DFT results

DFT-PBE gives tin at the silicon position (Sn_Si) in Pd1 Si1 in P2_13 (substituted fraction x = 1/16) an energy of substitution of 0.3 eV. DFT-PBEsol predicts that In substituting for W in WMoS3Te in P3m1 (1 in 4) (remark: doubtful: it includes the strain energy of another functional's geometry) has an energy of substitution of 4.6 eV. DFT (r2SCAN) gives gallium at the aluminum position (Ga_Al) (next to 5 Al and 7 Cu) in Al4 Cu3 in C2/m (substituted fraction x = 1/20) (remark: doubtful: it includes the strain energy of another functional's geometry) an energy of substitution of 0.2 eV. DFT-PBE predicts that strontium at the calcium position (Sr_Ca) in Ba1 Ca1 O6 Ti2 in Pmm2 (substituted fraction x = 1/4) has an energy of substitution of -0.1 eV. DFT-PBEsol gives tellurium at the arsenic position (Te_As) in WZ AlAs (substituted fraction x = 1/24) (remark: doubtful) an energy of substitution of 1.2 eV. DFT-PBE gives tin at the aluminum position (Sn_Al) (site 3 of 3) in Al6 Ta1 Ti1 in Cmmm (in-plane biaxial strain of +1.5%, (001)-oriented ({110} in the tetragonal setting), 1 of 24 sites doped) an energy of substitution of 1.3 eV. DFT-PBEsol predicts that selenium at the antimony position (Se_Sb) (site 3 of 5) in Al1 Ga4 Sb5 in Cm (substituted fraction x = 1/15) (remark: doubtful) has an energy of substitution of -0.1 eV. MACE-MPA-0 (machine-learned potential) predicts that selenium at the arsenic position (Se_As) (site 2 of 4) in Al4 As4 Ga1 P1 in R3m (substituted fraction x = 1/16) has an energy of substitution of -0.3 eV. DFT-PBE gives zirconium at the tantalum position (Zr_Ta) (site 1 of 2) in C5 Mo2 Ta3 in C2/m (substituted fraction x = 1/9) (remark: doubtful: it includes the strain energy of another functional's geometry) an energy of substitution of -0.8 eV. AM05 gives silicon at the gallium position (Si_Ga) in As4 Ga1 In3 in R3m (substituted fraction x = 1/4) (remark: doubtful: it includes the strain energy of another functional's geometry) an energy of substitution of 1.1 eV. PET-OMat-S (machine-learned potential) gives iron at the cobalt position (Fe_Co) (site 1 of 3) in Al6 Co5 Ru1 in P4/mmm (substituted fraction x = 1/10) an energy of substitution of 0.5 eV. PBE+D3 gives selenium at the phosphorus position (Se_P) in Al3 P1 Sb2 in I-4m2 (substituted fraction x = 1/5) (remark: doubtful: it includes the strain energy of another functional's geometry) an energy of substitution of 0.4 eV.